Rb3BiSb2O6 in No. 164 by r2SCAN shifted to the HSE06 gap with spin–orbit coupling -> long-wavelength refractive index 2.10, optical permittivity ε_opt 4.41, 589 nm refractive index 2.31, Δn(λ → ∞) 0.118, Δn(589 nm) 0.222, direct-transition absorption onset at α = 1 × 10⁴ cm⁻¹ 1.87 eV
SrMg2In2 in No. 139 by r2SCAN meta-GGA -> mean Bader basin volume V_Bader of Sr 22.4 Å3, mean Bader basin volume V_Bader of Mg 9.9 Å3, mean Bader basin volume V_Bader of In 49.2 Å3
LiFeF4 in No. 15 by r2SCAN+U -> nearest-neighbour Li–F distance 1.88 angstrom, nearest-neighbour Fe–F distance 1.92 angstrom
RbAuCl4 (rubidium tetrachloroaurate(III)) in No. 15 by r2SCAN+rVV10 -> elastic stiffness constant C46 -2.7 GPa
ZrGa2Al3 in No. 15 by r2SCAN meta-GGA -> Ga NQCC (absolute value) 24.0 MHz, frequency of the uppermost Ga NQR line 13.1 MHz
SrNi3Zn6 in No. 160 by r2SCAN meta-GGA -> free-carrier plasma frequency 3.48 eV, Fermi velocity v_F (rms) 4.67 ×10⁵ m/s, figure of merit ρ_0λ 20.1 ×10⁻¹⁶ Ω m², ħω_p,min 3.23 eV, Drude plasma energy (maximum over directions) 3.94 eV, ρ × λ (best axis) 16.8 ×10⁻¹⁶ Ω m²
Ba4CaCu2V4F28 in No. 5 by HSE06 hybrid DFT -> theoretical E_g (direct) 2.03 eV
Y8PtP3Se4 in R-3m by r2SCAN meta-GGA -> CIELAB lightness L* 54, a* (CIELAB colour) -3, b* value -11, chroma C* 11